DFT results

tetragonal HfO₂ (P42/nmc) with cation sites 6.25% occupied by Al and O sites 1.56% vacant for compensation and 1.56% vacant uncompensated, stress-free, Hf₃₀Al₂O₆₂ SQS supercell, one configuration | HSE06 (remark: the same calculation in r2SCAN+rVV10 missed its lab check; the tetragonal cell is distorted, and is tetragonal only on average; the cell is held, and may deform if free) | average clamped static dielectric constant 27.7 | lowest principal static dielectric constant at constant strain 20.3 | median principal value of the static relative permittivity tensor, constant strain 29.6 | largest principal static dielectric constant at fixed strain 33.1
θ-TaN, interstitial C atom, lowest-energy structure on the migration pathway | PBEsol (remark: a rival form or path lies close; a doubtful electronic state; not checked against measurements) | algebraically smallest eigenvalue of Pij, the elastic dipole tensor (positive if the crystal expands) 23.6 eV | P2, elastic dipole tensor eigenvalue with P1 ≤ P2 ≤ P3 (positive for expansion) 23.6 eV | largest principal value of the elastic dipole tensor (positive for lattice expansion) 37.5 eV
intermetallic YMgIn (space group No. 189), structure optimized with r2SCAN | r²SCAN + SOC + Boltzmann transport with a constant relaxation time (remark: the same calculation in r2SCAN missed its lab check on Hall coefficients for a constant mean free path; the mean Hall coefficient's sign depends on the scattering that is assumed; so anisotropic that a polycrystal's value can lie far from the mean) | ordinary low-field Hall coefficient RH for B ∥ a at 295 K (negative for electrons) -17.0 ×10⁻¹⁰ m³/C | low-field ordinary Hall coeff. (295 K, B ∥ c, n-type negative) 115 ×10⁻¹⁰ m³/C | ordinary Hall effect (OHE) coefficient averaged over orientations at 295 K (weak field, negative for electrons) 26.9 ×10⁻¹⁰ m³/C
a-Si₃N₄ with an areal density of 4.3 per nm² for NH₂ and 4.3 per nm² for NH, reaction N-H* + EtI → N-C2H5* + HI (EtI = iodoethane), simulation cell cross-section 1.16 nm² | HSE06-D3(BJ)//r²SCAN+rVV10 (remark: not checked against measurements; its edge-sharing tetrahedra may be unusually reactive; one patch of a glass that a learned potential made; the slab has a lower form) | ΔE_rxn (separated reactants → separated products) 0.20 eV